Calculated properties

r2SCAN+rVV10 run on clean GaAs(001)-β2(2×4), reaction Sb(CH3)3(g) → Sb(CH3)2* + CH3* (dissociative adsorption) at the two atoms of one dimer (bare As and bare As), top dimer, 2.55 nm² surface cell finished: transition-state interatomic distance of the Sb–As bond made in the reaction = 2.65 Å, transition-state interatomic distance of the C–As bond made in the reaction = 2.84 Å, d(Sb–C) at the TS (bond cleaved) = 2.87 Å, lower bound on ν‡ (imaginary mode, absolute value) = 207 cm^-1